First-principles data

Q: What does r2SCAN+rVV10 give for an N atom (bonded to 2 N, and to W of the surface) of intact adsorbed benzotriazole on bare W(110) (coverage 0.88 per nm²)?
A: The minimum N–N bond length is 1.43 angstrom, the longest N-N bond distance is 1.53 angstrom, the N–W(surf) bond length is 2.17 angstrom and the vertical position with respect to the top non-H surface atom prior to adsorption is 2.0 angstrom.